Within LAK ΔSCF on r2SCAN geometries, a Mo atom (bonded to 1 O at 2.08 Å, 1 H at 2.13 Å and 6 Mo at 2.58 to 3.20 Å; bonded to the added H; in the electrode's outer plane) at H on O's site (1.0 Å outside the electrode's outer plane) in a stack of amorphous Al2O3 between Mo(110) electrodes with 6.2 more O per nm² (remark: atoms' shifts narrowly missed their lab check; one small model of the interface; the stack has a lower, rebuilt form) is found to have a Mo 3d binding energy shift with respect to the same atom without the defect of -0.19 eV.